Simulation summary

CaCd$_{2}$S$_{3}$ (Cmmm); PBEsol; formation energy -0.79 eV per atom
niobium ditelluride (NbTe$_{2}$), two-dimensional (2D) nanosheet; PBE; density of states within about 0.2 eV of the Fermi level 0.756 states/eV per atom
Ti$_{4}$CdAlC$_{2}$ (P$\bar{6}$m2); MACE-MPA-0 (machine-learned potential); formation energy -0.67 eV per atom
YGaN$_{2}$ (P3m1), +2.4% biaxial strain in the (0001) plane; PBE (remark: doubtful); mean electronic relative permittivity 7.748